First-principles data

* hydrogen at an interstitial site near the junction of orthorhombic-phase HfO2(100) and amorphous SiO2, 6.1 Å into the orthorhombic HfO2 from interface 2, bonded to 1 O at charge +1, bonded to 2 Hf at charge -1: r2SCAN (remark: one site in one model; a metastable level in HSE06; the H stays a proton, with its electrons on the stack's own atoms; its depth differs with its charge; the same calculation in HSE06 missed its lab check) trap level Et(+1/0) referenced to EV of orthorhombic HfO2 4.69 eV
* V_O near the interface of orthorhombic HfO2 with its (100) face on amorphous Al2O3, 1.3 Å into the amorphous Al2O3 from interface 1, at a site bonded to 3 Al: HSE06 (remark: one site in one model; a metastable level; includes a wider rearrangement of the stack; not converged with the cell's size; a lower structure may be missing; this method missed its lab check) trap level Et(+2/+1) referenced to EV of orthorhombic HfO2 4.54 eV, thermodynamic (+2/+1) charge-state transition level below the CB minimum of orthorhombic-phase HfO2 1.49 eV, (+2/+1) charge transition level above the a-Al2O3 VBM 4.17 eV, (+2/+1) charge transition level below the CBM of amorphous Al2O3 1.27 eV